harmonic transition-state theory on RPBE//rev-vdW-DF2 run on dissociation of adsorbed CH3CH2I into adsorbed C2H5 and I on Cl-precovered Ru(0001) (5.9 Cl atoms per nm²), 1.02 nm² cell (remark: any barrier to entering the layer is left out) finished: log10(reaction probability per collision from the gas) at 300 °C, site blocking by the layer ignored = -14.2